DFT results

Ti3CN2 [P4/nmm], (100) surface, 9.0 Å film / HSE06 / E_vac − E_F: 3.24 eV
(100) CoNiGe surface [Pmc2₁, no. 26], 9.4 Å thick film / r2SCAN / E_vac − E_F: 4.75 eV